Calculated properties

r2SCAN with a full core hole gives a random O atom in melt-quenched amorphous InGaZnO4 (quench rate 270 K/ps) (defect-free) (remark: such values missed their lab check; a learned potential made the glass) an onset of the O K-edge absorption (where the cross-section reaches 0.25 Mb, with 1 eV broadening, calibrated to ZnO's measured peak, mean over the 5 sites where it's bonded to 1 In, 1 Ga and 1 Zn) of 532.01 eV, an onset of the O K-edge absorption (where the cross-section reaches 0.25 Mb, with 1 eV broadening, calibrated to ZnO's measured peak, mean over the 3 sites where it's bonded to 1 In, 1 Ga and 2 Zn) of 532.27 eV, an onset of the O K-edge absorption (where the cross-section reaches 0.25 Mb, with 1 eV broadening, calibrated to ZnO's measured peak, mean over the 3 sites where it's bonded to 1 In and 2 Zn) of 531.38 eV, an onset of the O K-edge absorption (where the cross-section reaches 0.25 Mb, with 1 eV broadening, calibrated to ZnO's measured peak, mean over the 3 sites where it's bonded to 1 In and 3 Zn) of 531.99 eV, a centroid of the O K-edge absorption (over 528 to 548 eV, with 1 eV broadening, calibrated to ZnO's measured peak, mean over 32 sites) of 538.47 eV and a centroid of the O K-edge absorption (over 528 to 548 eV, with 1 eV broadening, calibrated to ZnO's measured peak, lowest of 32 sites) of 537.90 eV.